DFT results

HSE gives V_O+NH near the interface of amorphous HfO2 on amorphous In2O3 (a-In2O3 side of interface 1, d = 1.3 Å) (remark: one site in one model; its depth differs with its charge) a total spin magnetization in charge state +2 of 0.00 μB. B2GP-PLYP-D3(BJ)//ωB97X-D3(BJ) gives the gas-phase electron-impact dissociative ionization TiClBr + e⁻ → Cl⁺ + TiBr + 2e⁻ (remark: not checked against measurements) a thermochemical threshold Eth(0 K) of 17.94 eV.